Calculated properties

Calculations on substitutional strontium in diamond cubic silicon (charge state +1, 1 unpaired electron, off-center Sr) with hybrid DFT (HSE06) (remark: rough, as its spin state depends on the k-points; rough, as an atom is too loosely held to be harmonic) yield a smallest eigenvalue of the on-site force-constant matrix of Sr of 2.4 eV/Å², a Sr self-force constant in the principal direction of intermediate stiffness of 5.0 eV/Å² and a Sr self-force constant along the stiffest principal axis of 8.2 eV/Å².